Calculated properties

Q: What does r2SCAN give for the (100) surface of tetragonal BaO2 [I4/mmm] (3.8 Å film)?
A: The valence band maximum below the vacuum level is 4.2 eV.

Q: What does LDA give for WTiSn2S8 [No. 12]?
A: The average DOS within approximately ±0.4 eV of the Fermi level is 0.434 states/eV per atom.

Q: What does PBEsol give for ordered W0.5Mo0.5Rh [No. 139]?
A: The average DOS within approximately ±0.4 eV of the Fermi level is 0.599 states/eV per atom.

Task: estimate the PET-OMat-S (machine-learned potential) result for YZrCo2 [P4/mmm].
Answer: average volume per atom 18 Å3/atom

Task: estimate the HSE06 result for the (001) surface of Tl2ZnF4 [No. 139] (13.8-Å-thick slab).
Answer: E_surf 0.1 J m-2

Task: estimate the PBEsol result for Sc3Rh4Zn [No. 166].
Answer: average DOS within approximately ±0.2 eV of the Fermi level 0.301 states/eV per atom, isotropic shear modulus μ (Hill approximation) 65.80 GPa, modulus of elasticity (Hill average) 173.8 GPa, elastic modulus C11 250.9 GPa, elastic modulus C12 120.4 GPa and elastic modulus C13 114.0 GPa

Task: estimate the r2SCAN result for a thin (110)-oriented layer of MgYAuCu (≈7-Å-thick layer) (remark: doubtful).
Answer: average DOS within approximately ±0.2 eV of the Fermi level 0.493 states/eV per atom

Q: What does sX-LDA give for the (11-20) surface of SrPb2Te3 [No. 164] (11.5-Å-thick slab) (remark: doubtful: it includes the strain energy of another functional's geometry)?
A: The E_surf is 0.6 J m-2.

Q: What does PET-OMat-S+D3(BJ) (machine-learned potential) give for Hf2TiS5Se [No. 8]?
A: The average volume per atom is 21 Å3/atom.

Q: What does r2SCAN give for the (100) surface of Ga5NAs4 [No. 44] (5.8-Å-thick slab)?
A: The electron affinity is 4.5 eV.

Q: What does HSEsol give for the (100) surface of RbSnCl3 [No. 11] (5.5-Å-thick slab)?
A: The electron affinity is 2.6 eV.

Task: estimate the HSE06 result for the (001) surface of FrCdI3 [No. 12] (12.2-Å-thick slab).
Answer: average nearest-neighbor distance ⟨d_NN⟩ 3.023 Å, z_max − z_min of the slab's atomic positions 9.355 Å and separation of the closest pair of atoms 2.742 Å